Computed values

Task: estimate the PBEsol result for TiCoGe [P-62m] (-3.6% uniaxial deformation along [11-20], cell otherwise fixed).
Answer: net magnetization 0.00 Bohr magnetons per atom